Calculated properties

Compound, Symmetry, System, Functional, Remark, Result, experimental value
Mn3O4, Pbcm, at 300 K, r2SCAN+U, -, "lattice contribution to the thermal conductivity parallel to a 4.5 W/mK; κ_L,b 3.6 W/mK; phonon thermal conductivity parallel to c 4.7 W/mK", "Mn3O4 (I41/amd): thermal conductivity 7.23 W/(m K) (ceramic, 310.9 K, bulk density 4.21 g/cm3, not fully dense)"
Ba5Ta2O9(O2), "C2/c, no. 15", -, r2SCAN, has imaginary modes, highest phonon frequency ω_max 856 cm-1, -